Computed values

We ran LDA on tetragonal InNb$_{5}$ in #123 and found that its average DOS within approximately ±0.2 eV of the Fermi level is 0.734 states/eV per atom.

We ran HSE06 on hexagonal AlAu$_{2}$Ta in #194 and found that its average DOS within approximately ±0.2 eV of the Fermi level is 0.287 states/eV per atom.

When ZrNbN2 in P4/mmm (+2.25% shear strain between [110] and [001]) is calculated with WC, the average DOS within approximately ±0.2 eV of the Fermi level is 0.452 states/eV per atom and the average band velocity magnitude at E$_{F}$ is 8.228 10⁵ m/s.

When IrPt4 in I4/m (-1% uniaxial strain along [110]) is calculated with HSE06, the average DOS within approximately ±0.2 eV of the Fermi level is 0.982 states/eV per atom, the strain energy is 0.793 meV/atom and the uniaxial normal stress (compression negative) is -1.987 GPa.

We ran PBEsol+SOC on cubic Ag$_{3}$AsSe$_{4}$ in #215 (-2.4% (111) biaxial strain) and found that its average DOS within approximately ±0.2 eV of the Fermi level is 0.418 states/eV per atom.

We ran r2SCAN on tetragonal FeCeGe$_{3}$ in #107 (under an applied pressure of 2.5 GPa) (remark: doubtful: the average over energy may be far from the value at the Fermi level itself, and can even change the other way) and found that its average DOS within approximately ±0.2 eV of the Fermi level is 0.801 states/eV per atom.

We ran r2SCAN on rhombohedral Bi and found that its average DOS within approximately ±0.2 eV of the Fermi level is 0.070 states/eV per atom.

When orthorhombic AlCuLa$_{2}$ in #25 is calculated with WC, the average DOS within approximately ±0.2 eV of the Fermi level is 0.715 states/eV per atom and the average band velocity magnitude at E$_{F}$ is 3.060 10⁵ m/s.

When MgZrCo in Cmcm is calculated with PBEsol, the average DOS within approximately ±0.2 eV of the Fermi level is 0.701 states/eV per atom, the arithmetic mean of the Voigt and Reuss shear moduli is 36.12 GPa, the E$_{VRH}$ is 93.36 GPa, the ν (Hill average) is 0.292, the isotropic aggregate V$_{P}$ is 4.793 km s⁻¹ and the transverse wave speed c$_{T}$ in a polycrystalline solid is 2.597 km s⁻¹.

We ran HSE06 on trigonal Mn$_{2}$OSe in #156 (under an applied pressure of 1 GPa) and found that its average DOS within approximately ±0.2 eV of the Fermi level is 0.032 states/eV per atom, its spin polarization ratio near the Fermi energy is 98.79 % and its largest local magnetic moment (spin contribution) is 4.471 μB.

We ran BEEF-vdW on monoclinic ordered BaIn$_{0.5}$Al$_{1.5}$ in #8 and found that its average DOS within approximately ±0.2 eV of the Fermi level is 0.151 states/eV per atom.

When tetragonal Pt$_{2}$CaGe$_{2}$ in #139 is calculated with PBEsol, the average DOS within approximately ±0.2 eV of the Fermi level is 0.503 states/eV per atom, the direction-averaged Drude plasma frequency is 5.412 eV, the ħω_p,ab is 5.511 eV, the unscreened plasma frequency along c is 5.208 eV, the direction-averaged ρλ is 11.02 10⁻¹⁶ Ω m² and the in-plane ρ$_{0}$ × λ (⊥ c) is 10.03 10⁻¹⁶ Ω m².

When NiSi2 in Fm-3m (+1% uniaxial strain along [110]) is calculated with optB88-vdW, the average DOS within approximately ±0.2 eV of the Fermi level is 0.308 states/eV per atom, the average band velocity magnitude at E$_{F}$ is 7.048 10⁵ m/s, the strain energy is 0.438 meV/atom and the uniaxial normal stress (compression negative) is 1.098 GPa.

When tetragonal ZnRh$_{2}$Nb in #139 is calculated with M11-L, the average DOS within approximately ±0.2 eV of the Fermi level is 0.357 states/eV per atom and the average band velocity magnitude at E$_{F}$ is 5.932 10⁵ m/s.

When orthorhombic MoHfTiC$_{3}$ in #44 is calculated with PBEsol, the average DOS within approximately ±0.2 eV of the Fermi level is 0.325 states/eV per atom, the arithmetic mean of the Voigt and Reuss shear moduli is 204.6 GPa, the E$_{VRH}$ is 497.4 GPa, the direction-averaged Drude plasma frequency is 5.066 eV, the direction-averaged ρλ is 11.27 10⁻¹⁶ Ω m² and the ν (Hill average) is 0.215.

We ran PBEsol on Mg2Y3Ag in P4/mmm (on the lattice of Mg2Sc3Ag) and found that its average DOS within approximately ±0.2 eV of the Fermi level is 0.872 states/eV per atom, its direction-averaged Drude plasma frequency is 3.234 eV, its ħω_p,ab is 3.446 eV, its unscreened plasma frequency along c is 2.763 eV, its direction-averaged ρλ is 16.97 10⁻¹⁶ Ω m² and its in-plane ρ$_{0}$ × λ (⊥ c) is 14.64 10⁻¹⁶ Ω m².

When hexagonal AuHf$_{4}$SiC$_{2}$ in #187 is calculated with HSE06, the average DOS within approximately ±0.2 eV of the Fermi level is 0.398 states/eV per atom.

We ran r2SCAN on hexagonal Cu$_{3}$Ir in #187 and found that its average DOS within approximately ±0.2 eV of the Fermi level is 0.619 states/eV per atom, its direction-averaged Drude plasma frequency is 7.238 eV, its ħω_p,ab is 7.810 eV, its unscreened plasma frequency along c is 5.932 eV, its direction-averaged ρλ is 7.123 10⁻¹⁶ Ω m² and its in-plane ρ$_{0}$ × λ (⊥ c) is 6.019 10⁻¹⁶ Ω m².

We ran r2SCAN+rVV10 on cubic InIrFeHf in #216 and found that its average DOS within approximately ±0.2 eV of the Fermi level is 0.164 states/eV per atom and its average band velocity magnitude at E$_{F}$ is 2.118 10⁵ m/s.

When hexagonal PtSrP in #187 is calculated with AM05, the average DOS within approximately ±0.2 eV of the Fermi level is 0.416 states/eV per atom and the average band velocity magnitude at E$_{F}$ is 6.693 10⁵ m/s.

When cubic PtRu$_{4}$Ti in #216 (using the TiCo$_{4}$Pt cell parameters) is calculated with PBEsol, the average DOS within approximately ±0.2 eV of the Fermi level is 1.133 states/eV per atom.

When orthorhombic CuV$_{5}$ in #65 is calculated with LDA, the average DOS within approximately ±0.2 eV of the Fermi level is 1.190 states/eV per atom.

We ran optPBE-vdW on tetragonal CuPdTi in #107 (using the HfPdCu cell parameters) and found that its average DOS within approximately ±0.2 eV of the Fermi level is 0.703 states/eV per atom and its average band velocity magnitude at E$_{F}$ is 2.647 10⁵ m/s.

When tetragonal GaNi$_{2}$Co in #123 is calculated with HSE06, the average DOS within approximately ±0.2 eV of the Fermi level is 0.323 states/eV per atom, the spin polarization ratio near the Fermi energy is -18.01 % and the largest local magnetic moment (spin contribution) is 2.064 μB.